Simulation summary

| compound | symmetry | case | functional | remark | result |
|---|---|---|---|---|---|
| aqueous Ge–O cleavage reaction between NH2OH (reacting at its O site) and Ge(OH)3-OGe(OH)3 (a molecular model of GeO2) | - | plus 3 explicit H2O, etchant conc. 1 M, proceeding associatively | ωB97M-V/C-PCM//B3LYP-D4 | this method missed its lab check | Gibbs free energy of association of the separated reactants into the reactant complex at 25 °C 17.7 kJ/mol; ΔG_TS1 relative to the sum of the isolated reactants (Ge–O bond making, T = 25 °C) 29.1 kJ/mol; Gibbs energy change from the separated reactants to the first intermediate (adduct) at 25 °C 5.8 kJ/mol; Gibbs free energy change from the isolated reactants to the second transition state (hydrogen transfer) at 25 °C 54.9 kJ/mol; ΔG(IM2) relative to isolated reactants (adduct, T = 25 °C) 37.0 kJ/mol; free energy of the third transition state (Ge-O bond breaking) with respect to the isolated reactants at 25 °C 49.8 kJ/mol |
| AlCl3 on β-Si3N4(0001) with surface coverages of 6.0 OH/nm² and 6.0 NH/nm² | - | adsorbed without dissociation, 0.67/nm² | r2SCAN+rVV10 | not checked against measurements; the surface is metastable, as it has a lower form; a bond of the surface opens | adsorption energy with respect to 1/2 Al2Cl6(g) -1.50 eV |
| monoclinic HfO2 | - | N_i defect, M_tot = 0 μ_B at q = -1, M_tot = 1 μ_B at q = -2 | HSE06 | one charge is never the lowest (negative U) | trap level Et − Ev (-1/-2) 4.49 eV; trap depth Ec − Et (-1/-2) 1.23 eV |
| c-In2O3 | - | S_O defect, energetically preferred configuration in each charge state | HSE06 | not checked against measurements | ε(+2/0) − E_VBM at ΔV/V = -1.5% (hydrostatic) 1.536 eV; ε(+2/0) − E_VBM at ΔV/V = +1.5% (hydrostatic) 1.559 eV; charge transition level ε(+2/0) relative to the VBM at -2% biaxial strain in the (001) plane, most favorable defect orientation 1.606 eV; charge transition level ε(+2/0) relative to the VBM at +2% biaxial strain in the (001) plane, most favorable defect orientation 1.592 eV; (+2/0) charge transition level above the VBM at -1% strain under uniaxial stress along [110], most favorable defect orientation 1.557 eV; (+2/0) charge transition level above the VBM at +1% strain under uniaxial stress along [110], most favorable defect orientation 1.548 eV |
| Ba-substituted polar orthorhombic HfO2 with Ba on 3.12% of cation sites and 1.56% of the O sites vacant to compensate it | - | stress-free, single Hf31BaO63 special quasirandom structure, collective polarization reversal through the nonpolar tetragonal intermediate | r2SCAN+rVV10 | this method missed its lab check; real films switch at far lower fields | intrinsic coercive field from the maximum slope of the switching path, forward 15.9 MV/cm; Ec,int from the path's maximum slope, backward direction 9.2 MV/cm |
| amorphous Al2O3 with 7.2 OH per nm², carrying the product of O-H* + Mo(NtBu)2(NMe2)2 → O-Mo(NtBu)2(NMe2)* + HNMe2 | - | reaction Mo(NtBu)2(NMe2)* + H2 → MoH(NtBu)2* + HNMe2, 2.22 nm² cell | rev-vdW-DF2//r2SCAN+rVV10 | not checked against measurements; one patch of a glass that a learned potential made; the precursor's own reaction is doubtful; the slab has a lower form | activation barrier relative to the adsorbed state 1.29 eV; apparent activation energy relative to the separated reactants 1.21 eV; ΔEr for forming the adsorbed products from the non-interacting reactants 0.17 eV; E(separated products) − E(separated reactants) 1.30 eV; energy required to desorb the gaseous product 1.13 eV |
| aqueous complexation reaction [Ga(NH3)3(H2O)3]3+ + NH3 = [Ga(NH3)4(H2O)2]3+ + H2O | - | - | ωB97M-V/SMD//B3LYP-D4 with no outer waters | this method missed its lab check; the method's mean absolute error on like measurements is 8.1 log units | binding constant expressed as log10 K at 25 °C 6.3; ΔrG° at 25 °C -36.2 kJ/mol |
| NiO2 | R-3m | - | r2SCAN+rVV10//rev-vdW-DF2 | not checked against measurements | harmonic ΔG of formation from Ni(s) + O2(g) at 200 °C and 1 bar O2 -0.577 eV/atom; harmonic ΔG of formation from Ni(s) + O2(g) at 300 °C and 1 bar O2 -0.512 eV/atom; harmonic ΔG of formation from Ni(s) + O2(g) at 400 °C and 1 bar O2 -0.447 eV/atom |
| am-SiO2 with a surface OH concentration of 4.1 per nm² | - | surface Si atom (bonded to 3 O, and to O of the adsorbate; 1.6 Å below the adsorbate-free surface's top heavy atom) beside reacted Hf(OEt)4 (split into C6H15HfO3 (on O) and C2H5O (on Si)), surface coverage 0.34 nm⁻² | r2SCAN on r2SCAN+rVV10 geometries | one small patch, and a learned potential made the glass; the surface is metastable, as it has a lower form; other products may be lower | ground-state QTAIM charge of Si 3.23 e; final-state Bader charge of Si, including the core-hole charge 3.49 e |
| AlCl* → Al* + Cl* on Ni(111) | - | - | harmonic transition-state theory on rev-vdW-DF2 | this method missed its lab check on barriers | lg(k_fwd/s⁻¹) at 200 °C 3.5; lg(k_fwd/s⁻¹) at 300 °C 5.1; lg(k_fwd/s⁻¹) at 400 °C 6.2; log10 of the reverse rate coefficient in s⁻¹ per surface site at 300 °C, for unit coverages of the reacting species 10.4; log10 of the probability of reaction per surface impingement from the gas at 300 °C 0.0 |
| hafnon (HfSiO4) | - | B_i defect | DD-RSH-CAM | a lower state may be missing; a charge may not be stable; this method missed its lab check | trap level Et − Ev (-1/-2) 7.07 eV; trap depth Ec − Et (-1/-2) 1.79 eV; trap level Et − Ev (-2/-3) 7.09 eV; trap depth Ec − Et (-2/-3) 1.77 eV |
| 3C-SiC | - | (O_C + V_Si) complex, 3C polytype, charge +1, spin 3/2, about C3v symmetry, nucleus: Si with 4 C at 1.88 to 1.89 Å, 4.61 Å from the atom with the most spin, mean of 6 alike | PBEsol on HSE06 geometries | a state with opposed spins is lower; not HSE06's ground state; the isotropic part lacks core polarization | ²⁹Si Fermi contact term -2.13 MHz; anisotropic ²⁹Si hyperfine constant b (A∥ = a + 2b) -0.47 MHz |
| gas-phase dissociation Sn(SiMe3)Cl3 → SnCl3 + SiMe3 | - | - | r2SCAN-D4//ωB97X-D3(BJ) | not checked against measurements | bond dissociation energy D_0 2.89 eV |
| diamond cubic Si | - | (Au_Si + H_i) complex, charge +1, spin 1/2, about C1 symmetry, nucleus: Si with 4 Si at 2.36 to 2.37 Å, 3.8 Å from the atom with the most spin | r2SCAN on HSE06 geometries | - | spin density integrated over the atom's Voronoi cell 0.027 electrons |
| P substituting for Ni at the Σ3 (112)[1-10] symmetric tilt grain boundary in CsCl-type NiAl | - | 2.49 solute atoms per nm² | r2SCAN + Landauer transport | this method missed its lab check on pure metals' clean boundaries; may not be converged | solute contribution to the specific grain boundary resistance 0.45 fΩ m²; RA product 0.741 fΩ m²; mean electron reflection probability 43.7 %; area-normalised Landauer conductance, G/A 0.5894 ×10¹⁵ S/m² |
| amorphous In-Ga-O with In:Ga = 1:2 | - | In atom (neighbours O at 2.09, 2.18, 2.20 and 2.42 Å; nearest metal Ga at 3.09 Å; 2.07 Å from the defect) with the most spin in its sphere at an O vacancy (charge +1; the missing O was bonded to 1 In and 2 Ga; nearest metals In at 2.1 Å, Ga at 2.3 Å, Ga at 2.4 Å, In at 3.1 Å and Ga at 3.5 Å) | LAK on r2SCAN geometries | not checked against measurements; a learned potential made the glass; the isotropic part lacks core polarization; this form is never the stable one in HSE06 | ¹¹⁵In isotropic hyperfine coupling constant 6302 MHz; A_min(¹¹⁵In) (hyperfine principal value of smallest magnitude) 6209 MHz; second-strongest principal hyperfine coupling to the indium-115 nucleus 6215 MHz; largest-magnitude principal value of the ¹¹⁵In hyperfine tensor 6481 MHz |
| gas-phase dissociation ScMe3⁻ → ScMe2⁻ + CH3 | - | - | ωB97M-V//ωB97X-D3(BJ) | not checked against measurements | energy of dissociation at 0 K 2.73 eV |
| bare W(110) slab | - | Mo(CO)6 adsorbed on a full inhibitor layer of bis(dimethylamino)dimethylsilane (bound by SiMe2(NMe2)2 → SiC4H12N* + C2H6N*; 1.3 per nm²), supercell area of 1.48 nm² | optB88-vdW//r2SCAN+rVV10 | not checked against measurements; it binds more strongly between the inhibitors | adsorption energy for molecular (undissociated) adsorption, negative if favorable -0.55 eV |
| amorphous In-Zn-O with In:Zn = 2:1 | - | O atom (bonded to 3 In; 3.17 Å from the defect) at interstitial H (charge -1; as H on metal; nearest metals In at 1.9 Å, In at 2.1 Å, In at 3.6 Å, In at 3.7 Å and In at 3.8 Å) | HSE06 on r2SCAN geometries | such values missed their lab check; a learned potential made the glass; usually not the lowest form at this charge | ¹⁷O NMR quadrupolar coupling parameter C_Q 5.34 MHz |
| clean c(4×4)α-reconstructed GaAs(001) surface | - | reaction PH3(g) → PH2* + H* (dissociative adsorption; PH2 goes to the Ga atom and H to the As atom) at the two atoms of one dimer (bare Ga and bare As), dimer at the centre of its block, simulation cell of 1.28 nm² | r2SCAN+rVV10 | - | formed P-Ga bond length in the final state (FS) 2.32 Å; formed H-As bond length in the final state (FS) 1.51 Å |
| hydrolytic cleavage of the boron–oxygen bond of the B2O3 model compound B(OH)2-OB(OH)2 by H2O in an aqueous medium | - | microsolvated by 3 additional waters, in pure water, associative channel | ωB97M-V/SMD//B3LYP-D4 | this method missed its lab check; in ωB97M-V/SMD it lies below a neighboring minimum, so is no barrier from that side | Gibbs free energy change from the isolated reactants to the second transition state (hydrogen transfer) at 25 °C 39.3 kJ/mol; free energy of the H-transfer transition state TS3 relative to the isolated reactants at 25 °C 47.2 kJ/mol |
| CF3CFC(O)CF(CF3)2⁺ (rearranged) + F + 2e⁻ channel in the electron ionization of gas-phase C6F12O | - | parent molecule: perfluoro(2-methyl-3-pentanone) | B2GP-PLYP-D3(BJ)//ωB97X-D3(BJ) | this method's mean absolute error is over its lab check's limit | thermodynamic threshold (T = 0 K) 13.91 eV |
| antipolar Pbca phase of Hf0.5Zr0.5O2 with 6.25% of the cations replaced by Y, another 6.25% by Sc and 3.12% of the O atoms removed for charge compensation | - | fully relaxed, single Hf14Zr14Y2Sc2O62 SQS | r2SCAN+rVV10 | not checked against measurements | calculated bandgap energy (counting any defect levels) 4.2 eV |
| neutral Na atom interacting with a neutral P atom in vacuum | - | lowest state found, referenced to the free atoms | scalar-relativistic Hartree-Fock | not checked against measurements | interatomic potential energy U(r) at r = 0.8 Å 98.91 eV; interatomic potential energy U(r) at r = 0.9 Å 62.93 eV; interatomic potential energy U(r) at r = 1 Å 42.01 eV; interatomic potential energy U(r) at r = 1.1 Å 29.29 eV; interatomic potential energy U(r) at r = 1.2 Å 21.20 eV; interatomic potential energy U(r) at r = 1.3 Å 15.80 eV |
| the gas-phase dissociation IrCl3Br → IrCl3 + Br | - | - | B2GP-PLYP-D3(BJ)//ωB97X-D3(BJ) | not checked against measurements; a ground state's spin is unsure | bond dissociation energy D_0 1.83 eV |
| dissociative attachment of a free electron to Si3Cl8 (gas phase, products SiCl3SiCl2SiCl2⁻ and Cl) | - | parent molecule: octachlorotrisilane | r2SCAN-D4//ωB97X-D3(BJ) | not checked against measurements | thermodynamic threshold (T = 0 K) 1.41 eV |
| undercoordinated Si site (three C neighbors, one dangling bond) to which F has been added near the boundary between Al2O3 and 4H-SiC(0001) | - | depth 0.9 Å in the 4H-SiC, Al2O3 on Si-face (0001), interface 1 | r²SCAN | one site in one model; the site was built around H, so may be tight; a lower structure may be missing; not checked against measurements | dissociation energy for release of a free F atom, defect charge q = 0 in both initial and final states 6.74 eV; fluorine binding energy referenced to the isolated atom (εF = E_VBM of 4H-SiC, positive if favorable) 5.61 eV; binding energy relative to an isolated F atom with the Fermi level at midgap of 4H-SiC (positive = bound) 6.74 eV; E_bind(F) (isolated-atom reference, exothermic positive, EF = E_CBM of 4H-SiC) 6.27 eV |
| the reaction MoF6* + Si* → MoF5* + SiF* on Si-terminated hexagonal MoSi2(10-11) | - | - | r2SCAN+rVV10//rev-vdW-DF2 | the same calculation in rev-vdW-DF2 missed its lab check; the surface itself rearranges; a lower path, on which other bonds change too, may exist; only an estimate, as no saddle converged; further bonds break past the saddle | activation barrier from reactants adsorbed at infinite separation 1.12 eV |
| single Pt adatom on suspended graphene with a 555-777 divacancy (3 pentagons, 3 heptagons) | - | - | HSE06+rVV10 on r2SCAN+rVV10 geometries | not checked against measurements | activation energy for penetration of the sheet from the site where it lands 3.12 eV |
| dissociative (e,2e) ionization of gas-phase Te(NH2)2 to NH2⁺ and neutral Te(NH2) | - | - | PBE0-D3(BJ)//ωB97X-D3(BJ) | not checked against measurements | thermodynamic threshold (T = 0 K) 13.34 eV |
| an isolated pair of neutral S and Mn atoms | - | lowest electronic state found, relative to the separate atoms | scalar-relativistic MP2 | not checked against measurements | interatomic potential energy U(r) at r = 0.5 Å 813.5 eV; interatomic potential energy U(r) at r = 0.6 Å 475.1 eV; interatomic potential energy U(r) at r = 0.7 Å 284.4 eV; interatomic potential energy U(r) at r = 0.8 Å 165.1 eV; interatomic potential energy U(r) at r = 0.9 Å 96.29 eV; interatomic potential energy U(r) at r = 1 Å 60.01 eV |
| InGaZnO4 (amorphous, quench rate = 270 K/ps) | - | O atom (neighbours Zn at 1.88 Å (which has 4 O), Zn at 1.92 Å (4 O), Zn at 1.98 Å (4 O), Zn at 2.14 Å (5 O); 3.51 Å from the defect) at an O vacancy (charge 0; the missing O was bonded to 1 In, 1 Ga and 2 Zn; nearest metals Zn at 1.7 Å, Zn at 1.7 Å, Ga at 1.7 Å, In at 2.4 Å and In at 3.4 Å), broadening = 1 eV, energy calibrated to expt. ZnO peak | r2SCAN with half a core hole | such values missed their lab check; a learned potential made the glass; includes a lasting rearrangement of the glass | O K-edge absorption onset at a cross section of 0.25 Mb 531.85 eV; O K-edge XAS centroid (528–548 eV) 538.92 eV; O K-edge XAS peak position (1st of 4 peaks) 534.7 eV; O K-edge NEXAFS peak energy (2nd peak out of 4) 537.6 eV; O K-edge photoabsorption peak location (no. 3 of 4) 540.7 eV; oxygen K-edge absorption peak energy (4th of 4 peaks) 543.3 eV |